Simulation summary

beta-silicon carbide, C-site Pd, charge state +2; HSE06 (remark: from a small supercell, whose images affect the defect strongly); d(Pd–Si) for the 4 closest Si atoms 2.22 Å; Pd–Si bond-stretching force constant (4 nearest Si neighbours) 13.7 eV/Å²